DFT results

At the DFT-r2SCAN level, RbNa2CuO2 (I4/mmm, No. 139) shows a lowest optical phonon at the zone centre (negative if imaginary) of 47.26 cm⁻¹, a mean electronic relative permittivity of 3.321, a long-wavelength refractive index (mean over directions) of 1.822 and a birefringence (extraordinary less ordinary index) of 0.029.

According to DFT-r2SCAN, LuCoIn5 (P4/mmm, No. 123) has a formation energy of -0.2 eV per atom.

At the DFT (LDA) level, Ca2SeH2 (I4/mmm, No. 139) shows a volume of 16 Å³ per atom.

At the PET-MAD-S 1.6 (machine-learned potential) level, YSc4InN6 (Pm, No. 6) shows a volume of 12 Å³ per atom.

According to vdW-DF2, L10 NiFe (+1.5% biaxial strain parallel to (110), zero out-of-plane strain) has a net magnetic moment of 1.6 μB per atom. In the lab, unstrained Fe0.5Ni0.5 (alloy, Fm-3m) shows a saturation moment per atom of 1.56 μB (single crystal, 300 K, disordered, volume magnetization).

At the SevenNet-0 (machine-learned potential) level, HfTa2C3 (Immm, No. 71) shows a lowest optical phonon at the zone centre (negative if imaginary) of 75.16 cm⁻¹.

According to DFT-PBEsol, ordered Mg0.5Cd0.25Zn0.25O (P4mm, No. 99) (-4.5% (001) biaxial strain) has a volume of 11 Å³ per atom.

At the MACE-MPA-0 (machine-learned potential) level, CaLaPt2Zn2 (P-3m1) shows a lowest optical phonon at the zone centre (negative if imaginary) of 56.72 cm⁻¹.

At the DFT-r2SCAN level, RbK2TlCl4 (P2/m, No. 10) (remark: without LO-TO splitting) shows a highest zone-center phonon frequency of 150 cm⁻¹.

At the BEEF-vdW level, Pb2Sn2HgSe5 (Cm) shows a formation energy of -0.4 eV per atom.

According to DFT-PBEsol, Mn3Pt2 (P4/mmm, No. 123) (under uniaxial strain of +2% in the [100] direction) (remark: not the ground state; doubtful) has a density of states within about 0.2 eV of the Fermi level of 0.765 states/eV per atom, a spin polarisation near the Fermi level of 13.84 %, a largest spin moment on one atom of 3.759 μB, an energy relative to the unstrained cell of 2.654 meV/atom and a uniaxial stress, positive in tension of 2.941 GPa.

At the DFT-PBEsol level, TlCoF6 (R-3) shows a volume of 14 Å³ per atom.

At the HSE06+D3 level, trifluorosilane (SiHF3) (Cmc21, No. 36) (external pressure of 1.5 GPa) shows a volume of 13 Å³ per atom.

At the DFT-HSE06 level, ordered Ti0.5Zr0.5Ni (Amm2, No. 38) (remark: doubtful: it includes the strain energy of another functional's geometry) shows a formation energy of -0.4 eV per atom.

At the mTASK level, β-digallium triselenide (Cc, No. 9) (+1.5% (010) biaxial strain) shows a theoretical band gap of 2.5 eV. Measurements on unstrained Ga2Se3 (β, Cc) find a band gap of 1.98 eV (300 K, indirect, optical absorption).

According to DFT-PBEsol, Ba2BeAs2 (Cmc21) has a formation energy of -0.9 eV per atom.